First-principles data

Compound  Case  Functional  Remark  Result
amorphous 1:4:1 indium-gallium-zinc oxide  O atom (bonded to 3 Ga at 1.82 to 1.97 Å), defect-free, quenched sample 5  LAK on r2SCAN geometries  such values missed their lab check; a learned potential made the glass  oxygen-17 quadrupolar coupling C_Q 5.26 MHz
a-In-Ga-O (cation ratio In:Ga = 3:1)  O atom (bonded to 2 In and 1 Ga at 1.81 to 2.13 Å), defect-free, quenched sample 6  LAK on r2SCAN geometries  such values missed their lab check; a learned potential made the glass  oxygen-17 quadrupolar coupling C_Q 4.99 MHz
a-In-Ga-O (cation ratio In:Ga = 1:5)  O atom (bonded to 1 In and 2 Ga; 3.24 Å from the defect) at an O vacancy holding two H (charge 0; as two H on metals; the missing O was bonded to 1 In and 2 Ga; nearest metals Ga at 2.0 Å, In at 2.0 Å, Ga at 2.4 Å, Ga at 3.0 Å and Ga at 3.2 Å)  HSE06 on r2SCAN geometries  such values missed their lab check; a learned potential made the glass  oxygen-17 quadrupolar coupling C_Q 6.31 MHz
amorphous 3:1:1 indium-gallium-zinc oxide  O atom (bonded to 1 In, 1 Ga and 1 Zn; 3.59 Å from the defect) at an O vacancy with one H 2.7 Å away (charge -1; as H on metal; the missing O was bonded to 4 In; the metals nearest to the vacant site are In at 1.9 Å, In at 2.3 Å, In at 2.6 Å, In at 2.7 Å and In at 2.8 Å)  LAK on r2SCAN geometries  such values missed their lab check; a learned potential made the glass; it may ionize in a larger cell; metals trap two of the electrons, and in HSE06 such forms are almost never as stable as charge +1  oxygen-17 quadrupolar coupling C_Q 5.11 MHz
a-In-Ga-O (cation ratio In:Ga = 1:1)  O atom (bonded to 1 In and 2 Ga; 3.04 Å from the defect) at an O vacancy (charge 0; the missing O was bonded to 3 Ga; nearest metals Ga at 1.4 Å, Ga at 1.9 Å, Ga at 2.3 Å, In at 3.4 Å and Ga at 3.7 Å)  r2SCAN  such values missed their lab check; a learned potential made the glass  oxygen-17 quadrupolar coupling C_Q 5.01 MHz; EFG asymmetry parameter η 0.64
amorphous 3:2:1 indium-gallium-zinc oxide  O atom (bonded to 1 In and 2 Ga; 2.65 Å from the defect) at an O vacancy (charge 0; the missing O was bonded to 1 In, 1 Ga and 2 Zn; nearest metals In at 1.7 Å, Zn at 1.9 Å, Zn at 2.2 Å, Ga at 2.6 Å and In at 3.6 Å)  LAK on r2SCAN geometries  such values missed their lab check; a learned potential made the glass; includes a lasting rearrangement of the glass; the sign means little, as η is near 1  oxygen-17 quadrupolar coupling C_Q -4.64 MHz
a-In-Zn-O (cation ratio In:Zn = 2:1)  O atom (bonded to 2 In and 2 Zn; to 2 In and 1 Zn without the defect; 3.39 Å from the defect) at an O vacancy with one H 3.3 Å away (charge -1; as H on metal; the missing O was bonded to 3 In and 1 Zn; the metals nearest to the vacant site are In at 1.8 Å, In at 1.9 Å, In at 2.0 Å, In at 3.4 Å and In at 3.5 Å)  LAK on r2SCAN geometries  such values missed their lab check; a learned potential made the glass; metals trap two of the electrons, and in HSE06 such forms are almost never as stable as charge +1  oxygen-17 quadrupolar coupling C_Q 2.65 MHz
am-Ga2O3  O atom (bonded to 3 Ga at 1.84 to 2.04 Å) (the lower in coupling of 2 such), defect-free, quenched sample 7  r2SCAN with semicore states  such values missed their lab check; a learned potential made the glass  oxygen-17 quadrupolar coupling C_Q 4.69 MHz
amorphous InGaZnO4 of low density (4.75 g/cm³)  O atom (bonded to 1 In and 2 Ga; 3.47 Å from the defect) at interstitial H (charge -1; as a hydroxyl; nearest metals In at 2.5 Å, Zn at 2.7 Å, Zn at 2.7 Å, In at 3.6 Å and Ga at 3.6 Å)  r2SCAN  such values missed their lab check; a learned potential made the glass; metals trap two of the electrons, and in HSE06 such forms are almost never as stable as charge +1  oxygen-17 quadrupolar coupling C_Q 5.91 MHz; EFG asymmetry parameter η 0.36
a-Ga-Zn-O (cation ratio Ga:Zn = 1:2)  O atom (bonded to 1 Ga and 2 Zn at 1.83 to 1.95 Å), defect-free, quenched sample 3  LAK on r2SCAN geometries  such values missed their lab check; a learned potential made the glass; the sign means little, as η is near 1  oxygen-17 quadrupolar coupling C_Q -4.08 MHz
a-In-Ga-O (cation ratio In:Ga = 2:1)  O atom (bonded to 2 In and 1 Ga; 3.24 Å from the defect) at an O vacancy (charge +2; the missing O was bonded to 1 In and 2 Ga; nearest metals Ga at 2.1 Å, Ga at 2.2 Å, In at 2.3 Å, Ga at 3.2 Å and In at 3.5 Å)  LAK on r2SCAN geometries  such values missed their lab check; a learned potential made the glass  oxygen-17 quadrupolar coupling C_Q 4.66 MHz
a-Ga-Zn-O (cation ratio Ga:Zn = 2:1)  O atom (bonded to 2 Ga and 1 Zn; 3.93 Å from the defect) at interstitial H (charge -1; as a hydroxyl; nearest metals Zn at 2.4 Å, Ga at 2.4 Å, Ga at 2.4 Å, Zn at 2.5 Å and Ga at 2.6 Å)  r2SCAN  such values missed their lab check; a learned potential made the glass; metals trap two of the electrons; includes a lasting rearrangement of the glass  oxygen-17 quadrupolar coupling C_Q -5.24 MHz; EFG asymmetry parameter η 0.84